LuMg₃ in #221 was studied in revPBE, where its density of states within about 0.2 eV of the Fermi level equals 0.787 states/eV per atom and its mean Fermi velocity equals 5.462 10⁵ m/s.
An atomically thin sheet of In₂TeSe (strained +1% along both in-plane axes) was studied in r2SCAN meta-GGA, where its ionization energy equals 5.44 eV.